DFT results

the surface of amorphous HfO₂, initially clean, on which O atoms at an areal density of 5.0 nm⁻² have each been replaced with 2 F (1.20 nm² cell) was studied in r2SCAN+rVV10 (remark: a rebuilt layer, which a real surface needn't reach; from a provisional projection; one patch of a glass that a learned potential made), where its mean F-Hf ICOHP (added F bonded to 2 Hf) equals -4.10 eV and its mean F-Hf bond order ICOBI (added F bonded to 2 Hf) equals 0.42.